Calculated properties

Calculations on a neutral calcium self-interstitial (Caᵢ) in Ca₃LaAu₄ [Im-3m] (32-atom cell) with r2SCAN+SOC yield a density of states within about 0.4 eV of the Fermi level of 0.594 states/eV per atom. Calculations on germanium replacing arsenic (Ge_As) in VMn₂As [Fm-3m] (1 in 8) with DFT-LDA yield a density of states within about 0.4 eV of the Fermi level of 0.617 states/eV per atom. With HSEsol, we obtain for SrScPt2Zn [I-4m2] a density of states within about 0.4 eV of the Fermi level of 0.433 states/eV per atom. Calculations on arsenic replacing nitrogen (As_N) in Ag₃NO₃Se [R3c] (1 in 4) with r2SCAN meta-GGA yield a lattice constant a of 8.559 Å, a lattice constant c of 11.81 Å, a mean distance from the doped site to its nearest neighbour of 2.430 Å and a change in volume per atom of 4.597 %. Calculations on boron replacing carbon (B_C) (site 1 of 2) in Ti₅C₃P₂ [R-3m] (1 in 12) with r2SCAN meta-GGA yield a substitution energy of 1.04 eV. Calculations on Rb2KTa3O9 [P3m1] with HSE06 hybrid DFT yield an electron effective mass of 0.52 m_e. With DFT-LDA, we obtain for scandium replacing hafnium (Sc_Hf) in HfNbWC₃ [P3m1] (1 in 4) a density of states within about 0.4 eV of the Fermi level of 0.280 states/eV per atom. Calculations on a neutral titanium-on-tantalum antisite defect (Ti_Ta) in Ti₆Ta₂Mo [P-3] (27-atom cell, from the pure elements) with r2SCAN meta-GGA yield a formation energy of -0.19 eV.